Calculated properties

1. aqueous equilibrium [Co(NO3)2(H2O)3] + NO3⁻ ⇌ [Co(NO3)3(H2O)3]⁻, ligand, in any protonation state: nitrate: ωB97M-V/SMD//B3LYP-D4 with 12 explicit outer waters (remark: this method missed its lab check; the method's mean absolute error on like measurements is 2.5 log units) log stability constant (log₁₀ K) at 25 °C 0.2, standard Gibbs free energy change for the reaction at 25 °C -1.3 kJ/mol
2. rearranged form of fluorinated α-Al2O3(1-102), with terminal F and bridging F, after replacing 0.8 O per nm² by 2 F each, reaction O(surface) + 2 HF(g) → 2 F(surface) + H2O(g), A = 1.22 nm² per surface cell: (RPA+rSE)@PBEsol//r2SCAN+rVV10 (remark: not checked against measurements; a rebuilt layer, which a real surface needn't reach) mean ΔE_rxn from zero up to this coverage -2.04 eV
3. Si vacancy near the 4H-SiC/nitrided SiO₂ interface, polar faces, 6.4 Å into the 4H-SiC from interface 2, the C face, (000-1), of 4H-SiC against nitrided SiO2, at a site bonded to 4 C: HSE06 (remark: one site in one model; this method missed its lab check) isotropic C1̄3 hyperfine coupling of the atom with the largest spin density, charge state -3 117.8 MHz
4. the reaction SiBr(CH3)2* → SiBrCH3* + CH3* on W(110): harmonic transition-state theory on rev-vdW-DF2 (remark: this method missed its lab check on barriers) log₁₀ of the forward rate constant k_f (s⁻¹) at 200 °C 7.7, log₁₀ of the forward rate constant k_f (s⁻¹) at 300 °C 8.4, log₁₀ of the forward rate constant k_f (s⁻¹) at 400 °C 8.9, common logarithm of the rate constant of the back reaction in s⁻¹ per site, at 300 °C and unit coverages 10.2
5. Si0.5Ge0.5(100)-(2×1), with one Cl on each dimer atom, etch step (*Ge)SiCl3 + *Ge-Cl → *Ge + *Ge + SiCl4(g) (SiCl4 leaving, with a neighbour's Cl; once the site has reacted with 2 Cl2), at the Si that starts bonded to Cl at 2.07, Cl at 2.07, Cl at 2.08, Cl at 2.68 and Ge at 2.55 Å, whose 2.55 Å bond breaks, 1.22 nm² cell: rev-vdW-DF2//r2SCAN+rVV10 (remark: r2SCAN+rVV10 missed its lab check on barriers; includes the strain of a crowded layer; may include the relief of strain in an etched pit; one random arrangement of the alloy) reverse barrier from the adsorbed products 2.13 eV
6. CdTe (cadmium(II) telluride) (F4̄3m), N_Te at the Cd core of the 30° Shockley partial dislocation, Burgers vector 1/6⟨112⟩, line along ⟨110⟩, glide plane (111), core structure: glide set, unreconstructed, one defect per 18.5 Å of line: r²SCAN (remark: this method missed its lab check in Si; includes the potential of a charged line, which depends on the cell) segregation energy to the dislocation for charge state -1, sign chosen so that positive means attraction 0.69 eV
7. β-Si3N4(0001) with 6.0 NH2 and 6.0 NH per nm², reaction N-H* + SiH2Me2 → N-SiHMe2* + H2 (first ligand exchange), 1.50 nm² cell: HSE06-D3(BJ)//r2SCAN+rVV10 theoretical thin-slab band gap including surface states before the reaction 4.14 eV, pre-reaction HOMO level of the slab relative to E_vac -4.87 eV, pre-reaction slab LUMO (vs. vacuum) -0.73 eV, theoretical E_LUMO − E_HOMO of the thin slab in the TS configuration (surface states counted) 4.20 eV, theoretical HOMO–LUMO gap of the thin slab after reaction (including surface states, any gaseous by-product removed) 4.28 eV, top of the slab's occupied states referenced to vacuum after the step once any gaseous product has left -5.05 eV
8. SiO₂(101) (α-cristobalite, 4.9 single silanols/nm²), band of the skeletal bend at N bonded to two C and Hf (mixed with the skeletal bend at Hf bonded to three N and two O; bend of OH bonded to Hf and Si; the 3rd highest in wavenumber of 3 such; one mode per cell) at the reacting site after the step O-H* + Hf(NEt2)4 → O-Hf(NEt2)3* + HNEt2, A_cell = 1.6 nm²: rev-vdW-DF2 (remark: such values missed their lab check in r2SCAN+rVV10; the product may have lower forms) ω_harm 394 cm^-1
9. SiC (carborundum) (F4̄3m), Si-site Mo in the core of the 90° Si-core Shockley partial, Burgers vector 1/6⟨112⟩, line along ⟨110⟩, glide plane (111), core structure: glide set, with the double-period reconstruction, one defect per 12.3 Å of line: r²SCAN Mo nearest-neighbour distance at the dislocation core (q = +1) 1.99 Å, Löwdin atomic charge of Mo at the dislocation core (defect charge state +1) 1.10 e, local magnetic moment of Mo at the dislocation core, charge state +1 (Hirshfeld partitioning) 0.78 μB, core-centre distance of the minimum-energy site, charge +1 1.9 Å, ΔV/V (Voronoi) of its most favorable site in the clean core (q = +1) 9.2 %
10. a-GaZnO (Ga:Zn = 2:1), Ga atom (bonded to 4 O; 3.10 Å from the defect) at interstitial H (charge -1; as H on metal; nearest metals Ga at 1.6 Å, Ga at 2.0 Å, Ga at 2.5 Å, Ga at 3.1 Å and Zn at 3.4 Å): HSE06 on r2SCAN geometries (remark: such values missed their lab check; a learned potential made the glass; usually not the lowest form at this charge) ⁷¹Ga quadrupole coupling constant (C_Q) -13.8 MHz
11. amorphous Al3O3N, reaction Al-N + NH3 → Al-NH2 + H-N of one molecule with one Al-N bond, at one 2.04 Å bond picked for a low transition state, with the attacked Al bonded to 1 O and 3 N, and the leaving N to 4 Al at angles of 107°, 110° and 112° to the bond: r2SCAN on r2SCAN+rVV10 geometries (remark: the same calculation in r2SCAN+rVV10 missed its lab check on reaction energies; a learned potential made the glass; other bonds change too; the search is unsure in glasses with a metal) Δ_rE relative to the infinitely separated molecule and glass, negative if exoergic 0.38 eV
12. fluorinated monoclinic HfO2(-111), with 18.3 F per nm², after adding 6.1 HF per nm², one impact of a neutral 25 eV Ar atom, normal incidence, impact line 1.12 Å from a H atom 2.2 Å below the top and 0.58 Å from an O atom 2.9 Å below the top, slab at 0 K: r2SCAN molecular dynamics (remark: not checked against measurements; one trajectory, not a mean) residual broken-bond count in the slab 0.00
13. Mg-substituted ZrSi₂(021) (Si-terminated, one Si → Mg, site depth 0.4 Å), c < a < b setting: rev-vdW-DF2 (remark: this method missed its lab check on pure metals) E_sub (Mg replacing Si, solid Mg and Si as references) 0.41 eV, segregation energy E_seg with respect to the same type of site at a depth of 5.3 Å (negative if this site is favoured) -0.81 eV
14. P-4m2 phase of GaAlAs₂ with oxygen substituted for 3.12% of its arsenic atoms (6.8×10²⁰ dopants per cm³), ordered alloy, neutral dopant supercell, cell not relaxed after doping (undoped r2SCAN lattice), m site, no spin-orbit: LAK on r2SCAN geometries (remark: not checked against measurements; another form is close in energy, and other methods may prefer it) height of the zone-center valley above the bottom of the conduction band in the pure host 0.143 eV, energy of the electron valley a fraction 0.94 from Γ toward M, referenced to the CBM, undoped host 0.248 eV, change on doping in the energy of the conduction valley at 0.94 of the way from Γ to M relative to the band edge 0.030 eV
15. the 180° domain wall on (100) in polar orthorhombic (Pca21) ZrO2, with the tetragonal pattern kept and the polar layers shifted by half a cell, at +1% biaxial strain across the polar axis: LDA on r2SCAN+rVV10 geometries (remark: not checked against measurements) DW motion barrier for a uniform one-step displacement of the whole wall, O confined to its cation tetrahedron 20.7 mJ/m²
16. magnesium aluminium oxide spinel, Sb-on-Al substitution: r2SCAN with HSE06 band edges zero-phonon line (ZPL) for hole capture at q = 0 3.96 eV, lattice reorganization energy λ (h⁺ capture, initial q = 0) 1.35 eV, mean phonon energy ħω for hole capture at q = 0 69 meV, Huang–Rhys factor (lower bound) for hole capture in the 0 charge state 19.5, crossing-point barrier for nonradiative multiphonon hole capture by the center in charge state 0 1.27 eV, PL band width W(300 K) for hole capture by the 0 state 0.77 eV
17. a-GaZnO (Ga:Zn = 1:1), O atom (bonded to 2 Ga and 1 Zn; 2.98 Å from the defect) at an O vacancy (charge 0; the missing O was bonded to 1 Ga and 2 Zn; nearest metals Ga at 1.5 Å, Zn at 1.6 Å, Zn at 1.8 Å, Zn at 2.9 Å and Zn at 3.8 Å): LAK on r2SCAN geometries (remark: such values missed their lab check; a learned potential made the glass) ¹⁷O quadrupolar coupling constant C_Q 4.71 MHz
18. SiH₃Cl* on Si-terminated NbSi₂(101̄2) precovered by CH₃* at 7.8 nm⁻², lateral cell area: 1.53 nm²: optB88-vdW//rev-vdW-DF2 (remark: the same calculation in rev-vdW-DF2 missed its lab check on clean surfaces; the surface itself rearranges; the layer rearranges into a higher form than its reference, and a lower one may exist; may include a further rebuilding of the surface) adsorption energy, with more negative values meaning stronger binding -0.16 eV
19. polar Pca2₁ ZrO₂ with cation-site fractions of 3.12% Ca and 3.12% W, zero stress, single Zr₃₀CaWO₆₄ SQS, homogeneous polarization switching via the tetragonal phase: r²SCAN (remark: the same calculation in r2SCAN+rVV10 missed its lab check; real films switch at far lower fields) intrinsic E_c from the steepest slope of the path (forward) 8.6 MV/cm, backward intrinsic coercive field (maximum-slope estimate from the switching path) 6.6 MV/cm
20. V_O defect in the interface region of a-La₂O₃ on a-SiO₂, d = 3.3 Å from interface 1 into a-SiO₂, local coordination 2 × Si: HSE06 (remark: one site in one model; not converged with the cell's size; this method missed its lab check) effective correlation energy U_eff at charge state -1 -0.84 eV
21. SiH₃CH₃ adsorbed on Si-terminated NiSi₂(111) precovered with 15.6 Ni per nm², lateral cell area: 1.15 nm²: RPBE//rev-vdW-DF2 (remark: the same calculation in rev-vdW-DF2 missed its lab check on clean surfaces; it binds differently on the clean surface) coverage-induced change in adsorption energy from the clean surface (positive if weaker) -1.00 eV
22. bilayer of a-HfO₂ on top of a-SiO₂, O atom (bonded to 3 Hf at 2.05 to 2.11 Å; 2.5 Å from the defect's centre; 2.1 Å into the amorphous HfO2 from the interface) at an O vacancy with added H (charge -1; 1.6 Å into the amorphous HfO2 from the interface) in a stack: r2SCAN ΔSCF on HSE06 geometries (remark: atoms' shifts narrowly missed their lab check; one small model of the interface; includes a wider rearrangement of the stack; atoms move off their sites) O 1s binding energy shift with respect to the same atom without the defect -0.56 eV
23. aqueous cleavage of the Si-O bond of Si(CH3)2-O in the ring Si(CH3)2O(SiH2O) (a cluster model of a low-k organosilicate) by F⁻, 3 additional explicit H₂O, etchant at 1 mol L⁻¹, associative reaction path: ωB97M-V/SMD//B3LYP-D4 (remark: this method missed its lab check) G_rel of the 1st TS (forming Si–F bond, 25 °C, zero at separated reactants) 34.7 kJ/mol, ΔG(INT) vs. separated reactants (adduct, 25 °C) 3.5 kJ/mol, Gibbs energy of the Si–O cleavage transition state (TS2) at 25 °C measured from the reactants at infinite separation 7.6 kJ/mol, free energy of the product complex with respect to the isolated reactants at 25 °C -58.3 kJ/mol
24. a-GaZnO (Ga:Zn = 1:2), O atom (bonded to 1 Ga and 2 Zn; 3.07 Å from the defect) at interstitial H (charge -1; as H on metal; nearest metals Zn at 1.7 Å, Zn at 1.8 Å, Zn at 2.7 Å, Zn at 3.0 Å and Zn at 3.3 Å): LAK on r2SCAN geometries (remark: such values missed their lab check; a learned potential made the glass; usually not the lowest form at this charge; includes a lasting rearrangement of the glass) ¹⁷O quadrupolar coupling constant C_Q 4.34 MHz